DFT results

At the HSE06 on r2SCAN+rVV10 geometries level, charge-compensated Ga-doped tetragonal ZrO2 (P42/nmc) with Ga on 12.5% of cation sites and vacancies on 3.12% of O sites (clamped to the polar phase's (111) plane at -2% biaxial strain, in its own lowest orientation, one quasi-random Zr28Ga4O62 cell) (remark: the same calculation in r2SCAN+rVV10 missed its lab check; the monoclinic phase is strongly distorted; the tetragonal cell is distorted, and is tetragonal only on average) shows an E − E(monoclinic film) of -29.5 meV per formula unit.
At the HSE06 on r2SCAN+rVV10 geometries level, polar orthorhombic (Pca21) HfO2 with La on 12.5% of the cation sites and compensating vacancies on 3.12% of the O sites (clamped to the polar phase's (111) plane at +2% biaxial strain, in its own lowest orientation, one quasi-random Hf28La4O62 cell) (remark: not checked against measurements; the best-oriented polar phase is strongly distorted) shows an E − E(monoclinic film) of -12.5 meV per formula unit.
According to HSE06 on r2SCAN+rVV10 geometries, Pca2₁ ZrO2 with Al on 6.25% and Ta on 6.25% of the cation sites (clamped to the polar phase's (001) plane at +2% biaxial strain, in its own lowest orientation, one quasi-random Zr28Al2Ta2O64 cell) (remark: not checked against measurements) has an E − E(monoclinic film) of 72.9 meV per formula unit.
At the LDA level, tetragonal (P42/nmc) ZrO2 with Sc on 12.5% of the cation sites and compensating vacancies on 3.12% of the O sites (clamped to the polar phase's (111) plane at +2% biaxial strain, in its own lowest orientation, one quasi-random Zr28Sc4O62 cell) (remark: the same calculation in r2SCAN+rVV10 missed its lab check; the tetragonal cell is distorted, and is tetragonal only on average) shows an E − E(monoclinic film) of -45.5 meV per formula unit.